With MACE-MPA-0 (machine-learned potential), we obtain for BaCaPdCd in R3m a volume per atom of 32.7 Å3/atom.

Calculations on tetragonal AlZrIn6 in P4/mmm with LDA yield a volume per atom of 21.7 Å3/atom.

Calculations on trigonal Pb2CdI6 in P-31m with LDA yield a volume per atom of 36.5 Å3/atom.

Calculations on CdZn5Se2Te4 in P3m1 with GGA-PBEsol yield a volume per atom of 27.0 Å3/atom.